Computed values

| Crystal | Case | Theory | Remark | O 1s BE shift vs. the same atom without the defect [eV] | ΔEB^initial(O 1s) vs. the same atom without the defect [eV] | Core-hole screening contribution to the O 1s shift with respect to the same atom in the absence of the defect [eV] |
|---|---|---|---|---|---|---|
| SiO2 (nitrided) on SiC (4H polytype, polar planes) | O atom (bonded to 1 C at 1.42 Å and 1 Si at 1.62 Å with an angle of 138°; 3.0 Å from the defect's centre; 0.6 Å into the amorphous SiO2 from the interface at the C face (000-1) of 4H-SiC) at interstitial H (charge +1; 0.2 Å into the amorphous SiO2 from the interface at the C face (000-1) of 4H-SiC) in a stack | PBEsol ΔSCF on HSE06 geometries | atoms' shifts narrowly missed their lab check; one small model of the interface | 0.46 | 0.49 | -0.03 |